Calculated properties

Al1 As2 Ga1 in P4/mmm was studied in DFT (LDA), where its volume equals 18 Å³/atom. Within DFT (LDA), a (11-20)-oriented surface of S2 Te3 Zn5 in R3m (4.1 Å thick) is found to have a theoretical smallest direct gap of 2.683 eV.